{"formula": "the reaction Ru(C2H5)Cp(CO)* → RuCp(CO)* + C2H5* on Ru(10-15)", "xc": "RPBE//rev-vdW-DF2", "remark": "the barrier may be far too high, as the path may not begin at the reactant's lowest pose", "activation barrier from the adsorbed reactant [eV]": 0.57}
{"formula": "CH3CH2OH* dissociation to CH3CHOH* + H* on CH2CHCHCH2/Mo(110) with 1.8 CH2CHCHCH2 species/nm²", "case": "1.12 nm² cell", "xc": "rev-vdW-DF2", "remark": "this method missed its lab check on clean surfaces' barriers", "activation barrier from the adsorbed reactant [eV]": 0.65, "reverse activation barrier from the separately adsorbed products [eV]": 1.10, "energy of the transition state less that on the clean surface, both relative to the gas [eV]": 0.10}
{"formula": "the reaction HCOOH* → COOH* + H* on Rh(111) precovered with 3.0 CH2CHCH2 per nm²", "case": "1.01 nm² cell", "xc": "optB88-vdW//rev-vdW-DF2", "remark": "the same calculation in rev-vdW-DF2 missed its lab check on clean surfaces' barriers", "activation barrier from the adsorbed reactant [eV]": 0.31, "reverse activation barrier from the separately adsorbed products [eV]": 1.01}